Computed values

[DFT (r2SCAN)] PbZn4SiTeO10 (Pnma): formation energy = -1.77 eV per atom
[DFT (r2SCAN)] Y7Ge3N2 (Cmmm): electronic DOS at the Fermi energy = 0.47 per eV per atom
[DFT (r2SCAN)] L12 Cu₃Al (#221): imaginary part of the interband dielectric function at 0.5 eV = 19, imaginary part of the interband dielectric function at 0.75 eV = 3.7, imaginary part of the interband dielectric function at 1 eV = 1.6, imaginary part of the interband dielectric function at 1.25 eV = 1.0, imaginary part of the interband dielectric function at 1.5 eV = 0.77, imaginary part of the interband dielectric function at 2 eV = 0.81
[r2SCAN+rVV10] Ag₂SiTe₃ (#9): elastic modulus c46 = -4.5 GPa
[r2SCAN+rVV10] CaTe₂ (#205): Te–Te nearest-neighbor distance = 2.77 angstrom, Ca–Te nearest-neighbor distance = 3.17 angstrom
[DFT (r2SCAN)] V2Rh3Ir3 (Pmmm): 3d-projected electron count per V site in the occupied bands = 3.8, centroid of the occupied V 3d PDOS (EF = 0) = -2.62 eV, 4d-projected electron count per Rh site in the occupied bands = 8.2, centroid of the occupied Rh 4d PDOS (EF = 0) = -3.36 eV, 5d-projected electron count per Ir site in the occupied bands = 7.9, centroid of the occupied Ir 5d PDOS (EF = 0) = -3.67 eV
[r2SCAN+U] CaNpZrO₆ (#163): absolute local spin moment on Np including SOC = 0.96 μB, total ms (with SOC) = 0.94 μB per formula unit
[DFT (r2SCAN)] NaRe2O2F6 (C2/m): imaginary part of the interband dielectric function at 0.5 eV = 0.06, imaginary part of the interband dielectric function at 0.75 eV = 0.14, imaginary part of the interband dielectric function at 1 eV = 0.07, imaginary part of the interband dielectric function at 1.25 eV = 0.27, imaginary part of the interband dielectric function at 1.5 eV = 2.9, imaginary part of the interband dielectric function at 2 eV = 0.03